Computed values

Crystal, Space group, Case, Functional, Remark, Result
Ru5WSc4, P4/mmm, -, DFT-PBEsol, -, K0 176 GPa
CoCuMn2Se4, P-42m, -, DFT-PBEsol, doubtful, formation energy referenced to the P-43m phases of Cu3CoSe4 and Mn3CoSe4 -70.24 meV atom⁻¹
Sr2MgIr4Sb3, C222, "Pt substituting for Ir (site 1 of 3), 1 in 12", PET-OMat-S (machine-learned potential), -, substitution energy E_sub -0.33 eV
BiSbTe3, P21/m, "sheet, 1 layer", HSE06@PBE, -, electron affinity 4.12 eV
In8Mg3Sr3, Immm, "Y on the Sr site (17-fold site), doped with 11.1% yttrium", optB88-vdW, -, N(E) within ~0.4 eV of EF 0.387 states/eV per atom
Te2AsPS, C2/m, -, rVV10, -, electron effective mass 0.09 mₑ
L12 FeNi3(311) surface, Pm-3m, 4.2 Å thick layer, DFT (LDA), -, N(E) within ~0.2 eV of EF 1.088 states/eV per atom; spin polarisation in the vicinity of the Fermi level -68.21 %; maximum local spin moment 3.047 μB
Al2Pt4LaMg, R-3m, "Cd on the Al site, 1 out of 8", DFT-HSE06, -, substitution energy E_sub 1.67 eV